Simulation summary

Ca$_2$CdAs$_2$ [Cmc2$_1$]
functional: r2SCAN+rVV10
electron band mass: 0.19 m_0

strontium zinc oxide (SrZnO$_2$) [R$\bar{3}$m]
functional: DFT-r2SCAN
electron band mass: 0.58 m_0

AgBi$_5$Se$_8$ [F$\bar{4}$3m]
functional: r2SCAN+rVV10
electron band mass: 0.31 m_0

MnScInS$_3$ [Pnma]
functional: DFT-r2SCAN
electron band mass: 1.00 m_0

Li2Mg[B6O7(OH)6]2·2H2O [P-1]
functional: r2SCAN+rVV10
electron band mass: 0.60 m_0

NaUI$_4$Cl$_2$ [C2]
functional: r2SCAN+U
electron band mass: 17.00 m_0

beta-bismuth tetratitanate
functional: DFT-r2SCAN
electron band mass: 1.50 m_0

US2I2 [C2/m]
functional: r2SCAN+rVV10
electron band mass: 21.00 m_0

CsTaCl$_2$F$_4$ [P4$_2$/mcm]
functional: DFT-r2SCAN
electron band mass: 16.00 m_0

La2HfO5 [C2/c]
functional: DFT-r2SCAN
electron band mass: 0.88 m_0

C$_{12}$H$_{12}$B$_2$F$_4$N$_4$O [P2$_1$]
functional: r2SCAN+rVV10
electron band mass: 11.00 m_0

RbBiF6 [P42/mcm]
functional: DFT-r2SCAN
electron band mass: 1.60 m_0

LiBaMoN3 [Cmcm]
functional: DFT-r2SCAN
electron band mass: 0.42 m_0

C16H18BrNO4 [P21]
functional: r2SCAN+rVV10
electron band mass: 20.00 m_0

CuHg$_2$NiF$_8$ [P$\bar{1}$]
functional: r2SCAN+U
electron band mass: 0.60 m_0

RbTlSO4 [Cmcm]
functional: DFT-r2SCAN
electron band mass: 0.60 m_0

Ra$_3$CaAm$_2$O$_9$ [P$\bar{3}$m1]
functional: DFT-r2SCAN
electron band mass: 25.00 m_0

Ca$_4$CdF$_{10}$ [R$\bar{3}$m]
functional: DFT-r2SCAN
electron band mass: 0.93 m_0

Ca$_3$SbAs [Pmmn]
functional: r2SCAN+rVV10
electron band mass: 0.50 m_0

C$_4$H$_{24}$B$_2$MgN$_4$ [P2$_1$2$_1$2]
functional: r2SCAN+rVV10
electron band mass: 1.10 m_0

NaTl$_2$PuI$_6$ [R3]
functional: r2SCAN+rVV10
electron band mass: 19.00 m_0

LiGeF$_5$ [C2/c]
functional: DFT-r2SCAN
electron band mass: 0.84 m_0

Rb$_4$LaCe$_3$Se$_8$ [R$\bar{3}$m]
functional: r2SCAN+rVV10
electron band mass: 18.00 m_0

Th2PuO6 [P-3m1]
functional: DFT-r2SCAN
electron band mass: 23.00 m_0

magnesium hafnate (MgHfO$_3$) [Cmcm]
functional: DFT-r2SCAN
electron band mass: 0.42 m_0

LiAl(SO4)2 [C2/m]
functional: DFT-r2SCAN
electron band mass: 0.59 m_0

FrAsCl$_6$ [C2/c]
functional: r2SCAN+rVV10
electron band mass: 1.90 m_0

BaCdSbI [R$\bar{3}$m]
functional: r2SCAN+rVV10
electron band mass: 0.11 m_0

Cd$_3$(SeO$_3$)$_2$(SeO$_4$) [P2$_1$]
functional: DFT-r2SCAN
electron band mass: 1.20 m_0

K$_2$CrHf$_2$Se$_6$ [C2/m]
functional: r2SCAN+rVV10
electron band mass: 1.80 m_0

Li2SnI6 [P-31m]
functional: r2SCAN+rVV10
electron band mass: 0.53 m_0

Rb$_2$K$_3$InPb$_8$ [R$\bar{3}$m]
functional: DFT-r2SCAN
electron band mass: 0.24 m_0